First-principles data

With MACE-MPA-0 (machine-learned potential), we obtain for trigonal Zr2VN3 [P-3m1, #164] (remark: without LO-TO splitting) a highest-frequency Γ mode without LO–TO splitting of 471 cm^-1.

With PET-OMAD-S (machine-learned potential), we obtain for tetragonal GaBAs2 [P-4m2, #115] (remark: doubtful: the cell and its end members may not have kept one structure) an E_mix (ref. GaAs and BAs, both F-43m) of 172.2 meV per atom.

Calculations on cubic LiMgAgSn [F-43m, #216] with DFT-PBEsol yield a volume per atom of 18 Å^3/atom.

With DFT-PBEsol, we obtain for gray tin (Sn) (ε_biax = +3% in the (001) plane) a lowest Γ-point phonon frequency excluding acoustic modes (imaginary reported as negative) of 174.4 cm^-1.